Calculated properties

* monoclinic HfO2 (space group P21/c), Ti on Hf's site, charge -1, spin 1/2, about C1 symmetry, nucleus: O with 3 Hf at 2.11 to 2.21 Å and 1 Ti at 2.19 Å, 2.19 Å from the atom with the most spin: PBEsol on HSE06 geometries ¹⁷O A_iso 2.13 MHz, ¹⁷O axial hyperfine parameter b with A∥ = a + 2b -2.40 MHz, eQV_zz/h at the ¹⁷O nucleus 0.68 MHz, site spin magnetisation (Voronoi-cell integration) 0.019 electrons
* α-quartz SiO2 (space group P3221), interstitial N, charge -2, spin 1/2, about C1 symmetry, nucleus: O with 2 Si at 1.58 to 1.74 Å, 2.57 Å from the atom with the most spin: PBEsol on HSE06 geometries (remark: this charge is never the stable one) ¹⁷O A_iso 2.13 MHz, ¹⁷O axial hyperfine parameter b with A∥ = a + 2b -1.61 MHz, eQV_zz/h at the ¹⁷O nucleus -4.61 MHz, site spin magnetisation (Voronoi-cell integration) 0.006 electrons
* rutile TiO2 (space group P42/mnm), Al on Ti's site, charge 0, spin 1/2, about C1 symmetry, nucleus: O with 2 Ti at 1.92 to 1.94 Å and 1 Al at 1.94 Å, 2.7 Å from the atom with the most spin: DD-PBE0 on HSE06 geometries ¹⁷O A_iso -4.91 MHz, ¹⁷O axial hyperfine parameter b with A∥ = a + 2b -5.08 MHz, site spin magnetisation (Voronoi-cell integration) 0.029 electrons
* IGZO (space group P2/m, monoclinic), P on the O site, Ga and Zn ordered in rows, charge 0, spin 1/2, on the O site with 2 Ga and 2 Zn at a mean 2.03 Å, about Cs symmetry, nucleus: O with 2 Ga at 1.86 to 1.87 Å and 1 Zn at 2.04 Å, 2.96 Å from the atom with the most spin: r²SCAN on HSE06 geometries (remark: this charge is never the stable one; in a test radical the isotropic part was over 25% off the all-electron value) ¹⁷O A_iso -31.7 MHz, ¹⁷O axial hyperfine parameter b with A∥ = a + 2b -6.77 MHz
* alpha-alumina, In on the Al site, charge -1, spin 1/2, about C3 symmetry, nucleus: O with 4 Al at 1.85 to 1.99 Å, 3.15 Å from the atom with the most spin, mean of 3 alike: DFT-HSE06 (remark: this charge is never the stable one) ¹⁷O A_iso -8.34 MHz, ¹⁷O axial hyperfine parameter b with A∥ = a + 2b -0.52 MHz, eQV_zz/h at the ¹⁷O nucleus 2.33 MHz, η 0.39, site spin magnetisation (Voronoi-cell integration) 0.006 electrons, local s-channel spin population (PAW-sphere projection) 0.001 electrons
* h-boron nitride, O on the N site, at the measured lattice, charge 0, spin 1/2, about Cs symmetry, nucleus: O with 3 B at 1.44 to 1.61 Å, part of the defect, 1.61 Å from the atom with the most spin: DD-PBE0 on HSE06 geometries ¹⁷O A_iso -78.3 MHz, ¹⁷O axial hyperfine parameter b with A∥ = a + 2b -5.73 MHz, eQV_zz/h at the ¹⁷O nucleus 5.03 MHz, site spin magnetisation (Voronoi-cell integration) 0.057 electrons
* monoclinic zirconia, Al on the Zr site, charge +1, spin 1, about C1 symmetry, nucleus: O with 1 Al at 2.00 Å and 3 Zr at 2.13 to 2.36 Å, 2.89 Å from the atom with the most spin: DD-PBE0 on HSE06 geometries (remark: a lower, rearranged state exists) ¹⁷O A_iso -2.92 MHz, ¹⁷O axial hyperfine parameter b with A∥ = a + 2b -3.21 MHz, eQV_zz/h at the ¹⁷O nucleus -1.33 MHz, site spin magnetisation (Voronoi-cell integration) 0.046 electrons
* wurtzite ZnO (space group P63mc), Co on Zn's site, charge 0, spin 3/2, about C3v symmetry, nucleus: O with 3 Zn at 1.97 Å and 1 Co at 1.99 Å, 1.99 Å from the atom with the most spin, mean of 4 alike: DFT-HSE06 ¹⁷O A_iso -12.2 MHz, ¹⁷O axial hyperfine parameter b with A∥ = a + 2b -2.23 MHz, eQV_zz/h at the ¹⁷O nucleus 0.42 MHz, η 0.30, site spin magnetisation (Voronoi-cell integration) 0.059 electrons, local s-channel spin population (PAW-sphere projection) 0.004 electrons
* monoclinic gallium oxide, defect pair of N on the O site and a missing Ga atom, charge -1, spin 1/2, on the Ga site with 4 O at a mean 1.84 Å and the O site with 3 Ga at a mean 1.87 Å, about C1 symmetry, nucleus: O with 1 N at 1.34 Å and 1 Ga at 2.05 Å, 1.34 Å from the atom with the most spin: r²SCAN on HSE06 geometries (remark: this charge is never the stable one; in a test radical the isotropic part was over 25% off the all-electron value) ¹⁷O A_iso -40.1 MHz, ¹⁷O axial hyperfine parameter b with A∥ = a + 2b -42.6 MHz